DFT results

Formula	Space group	Method	Long-wavelength refractive index	ε_inf	n at 589 nm	Zero-frequency electronic birefringence Δn(0)	Δn(589 nm)	Direct absorption edge (α = 1 μm⁻¹) [eV]
FrCeAuS3	Cmcm	r²SCAN+rVV10 shifted to the HSE06 gap	2.56	6.57	3.37	0.438	1.234	1.94